First-principles data

Calculations on BaPtCu$_{4}$ (space group P-6m2) with PET-OMAD-S (machine-learned potential) yield an elastic constant C$_{44}$ of 44.94 GPa, a ν (Hill average) of 0.339, a polycrystalline longitudinal sound velocity of 3.833 km/s, a polycrystalline shear wave velocity of 1.894 km/s and a θ$_{D}$^el of 247.4 K.
With PET-OMat-S (machine-learned potential), we obtain for Zn$_{3}$InAl (space group P6$_{3}$mc) an elastic constant C$_{44}$ of 8.39 GPa, a ν (Hill average) of 0.399, a polycrystalline longitudinal sound velocity of 3.376 km/s, a polycrystalline shear wave velocity of 1.385 km/s and a θ$_{D}$^el of 177.4 K.
Calculations on LuTeH (space group P-6m2) with PET-OMat-S (machine-learned potential) yield an elastic constant C$_{44}$ of 72.33 GPa, a ν (Hill average) of 0.212, a polycrystalline longitudinal sound velocity of 4.251 km/s, a polycrystalline shear wave velocity of 2.571 km/s and a θ$_{D}$^el of 320.1 K.
With PET-MAD-S 1.6 (machine-learned potential), we obtain for Sc2Te (space group P63/mmc) an elastic constant C$_{44}$ of 38.15 GPa, a ν (Hill average) of 0.266, a polycrystalline longitudinal sound velocity of 4.664 km/s, a polycrystalline shear wave velocity of 2.633 km/s and a θ$_{D}$^el of 292.9 K.
With MACE-MPA-0 (machine-learned potential), we obtain for Rh4Pt (space group I4/m) an elastic constant C$_{44}$ of 166.6 GPa, a ν (Hill average) of 0.294, a polycrystalline longitudinal sound velocity of 5.705 km/s, a polycrystalline shear wave velocity of 3.079 km/s and a θ$_{D}$^el of 420.7 K.
Calculations on InAlPAs (space group P3m1) with PET-OMAD-S (machine-learned potential) yield an elastic constant C$_{44}$ of 27.00 GPa, a ν (Hill average) of 0.289, an empirically predicted hardness H$_{V}$ of 4.794 GPa, a polycrystalline longitudinal sound velocity of 5.008 km/s, a polycrystalline shear wave velocity of 2.729 km/s and a θ$_{D}$^el of 313.6 K.
With PET-OMat-S (machine-learned potential), we obtain for LiInP (space group P-3m1) an elastic constant C$_{44}$ of 27.38 GPa, a ν (Hill average) of 0.226, a polycrystalline longitudinal sound velocity of 4.690 km/s, a polycrystalline shear wave velocity of 2.789 km/s and a θ$_{D}$^el of 331.4 K.
With PET-OMat-S (machine-learned potential), we obtain for Sc$_{2}$Ni$_{2}$GeSi (space group P-6m2) an elastic constant C$_{44}$ of 64.85 GPa, a ν (Hill average) of 0.268, a polycrystalline longitudinal sound velocity of 6.079 km/s, a polycrystalline shear wave velocity of 3.423 km/s and a θ$_{D}$^el of 456.1 K.
Calculations on PtAl$_{4}$ (space group R-3m) with EAM (force field) (remark: doubtful: it relaxed to a cell whose proportions differ from the given one's by over 8%) yield an elastic constant C$_{44}$ of 35.22 GPa, a ν (Hill average) of 0.331, a polycrystalline longitudinal sound velocity of 4.889 km/s, a polycrystalline shear wave velocity of 2.455 km/s and a θ$_{D}$^el of 326.6 K.
With Stillinger-Weber (force field), we obtain for CdZn$_{4}$SSe$_{4}$ (space group I-4m2) an elastic constant C$_{44}$ of 35.43 GPa, a ν (Hill average) of 0.301, a polycrystalline longitudinal sound velocity of 4.572 km/s, a polycrystalline shear wave velocity of 2.438 km/s and a θ$_{D}$^el of 284.5 K.
With PET-OMAD-S (machine-learned potential), we obtain for MoNiSi$_{2}$ (space group P4/nmm) an elastic constant C$_{44}$ of 125.8 GPa, a ν (Hill average) of 0.279, a polycrystalline longitudinal sound velocity of 6.986 km/s, a polycrystalline shear wave velocity of 3.865 km/s and a θ$_{D}$^el of 548.0 K.
With PET-OMat-S (machine-learned potential), we obtain for In3Ga2B2P7 (space group R3m) an elastic constant C$_{44}$ of 40.85 GPa, a ν (Hill average) of 0.276, an empirically predicted hardness H$_{V}$ of 5.866 GPa, a polycrystalline longitudinal sound velocity of 5.472 km/s, a polycrystalline shear wave velocity of 3.042 km/s and a θ$_{D}$^el of 369.1 K.
With PET-OMat-S (machine-learned potential), we obtain for Lu$_{2}$HfN$_{3}$ (space group P-3m1) an elastic constant C$_{44}$ of 162.3 GPa, a ν (Hill average) of 0.203, a polycrystalline longitudinal sound velocity of 5.789 km/s, a polycrystalline shear wave velocity of 3.535 km/s and a θ$_{D}$^el of 498.3 K.
Calculations on CdZn$_{4}$STe$_{4}$ (space group I-4) with MACE-MPA-0 (machine-learned potential) yield an elastic constant C$_{44}$ of 27.89 GPa, a ν (Hill average) of 0.310, a polycrystalline longitudinal sound velocity of 3.681 km/s, a polycrystalline shear wave velocity of 1.933 km/s and a θ$_{D}$^el of 209.8 K.
Calculations on Ga$_{6}$P$_{5}$Sb (space group P3m1) with PET-OMat-S (machine-learned potential) yield an elastic constant C$_{44}$ of 35.67 GPa, a ν (Hill average) of 0.246, an empirically predicted hardness H$_{V}$ of 6.151 GPa, a polycrystalline longitudinal sound velocity of 5.284 km/s, a polycrystalline shear wave velocity of 3.069 km/s and a θ$_{D}$^el of 360.5 K.
With MACE-MPA-0 (machine-learned potential), we obtain for Y$_{2}$TeH$_{4}$ (space group R-3m) an elastic constant C$_{44}$ of 41.21 GPa, a ν (Hill average) of 0.218, a polycrystalline longitudinal sound velocity of 5.268 km/s, a polycrystalline shear wave velocity of 3.164 km/s and a θ$_{D}$^el of 432.2 K.